Compound, Space group, Functional, Result
V6O13, C2/m, r2SCAN+U, shear modulus G 74 GPa; elastic modulus 194 GPa
ruthenium(III) iodide(021) surface, Pmmn, r2SCAN+rVV10, specific surface energy 0.17 J/m^2
Zr6ON2, Pnnm, isotropic Eliashberg theory in PBEsol, isotropic Eliashberg Tc 2.9 K
Ba2FeWO6, I4/mmm, r2SCAN+U, net magnetization 0.00 Bohr magnetons per atom